Calculated properties

Compound & Case & Functional & Remark & Result \\
\hline
4H-silicon carbide & Be-for-C substitution, on the quasi-cubic site of C, net spin 0 μB at charge +2 and 1 μB at charge +1, in a metastable form at charge +1 & r2SCAN & it has rearranged away from the named sites; one charge is never the lowest (negative U); this method missed its lab check & E(2+/1+) - E_VBM 1.01 eV; E_CBM - E(2+/1+) 1.60 eV \\
fluorinated m-ZrO2(001), 7.5 bridging F nm⁻², after an uptake of 7.5 HF nm⁻² & reaction HF(g) → HF(surface, split or whole), 1.07 nm² cell & RPBE//r2SCAN+rVV10 & not checked against measurements; a rebuilt layer, which a real surface needn't reach & mean ΔE_rxn from zero up to this coverage -0.71 eV; avg. reaction energy, initial coverage 5.6 nm⁻², final coverage as stated -0.63 eV \\
a-Al2O3 slab with 7.2 surface OH per nm² & reaction O-H* + CoCp2 → O-Co(C5H5)* + CpH (CoCp2 = bis(cyclopentadienyl)cobalt), 1.11 nm² cell & optB88-vdW//r2SCAN+rVV10 & not checked against measurements; one patch of a glass that a learned potential made; the slab has a lower form & energy change of reaction from isolated reactants to adsorbed products -0.21 eV \\
Ruddlesden-Popper Ba2HfO4 & stress-free, space group I4/mmm & PBEsol & not checked against measurements & lowest zone-center optical phonon frequency of the 28-atom cell without LO-TO splitting 35 cm^-1; max. optical phonon freq. at Γ (28-atom cell, no NAC) 800 cm^-1 \\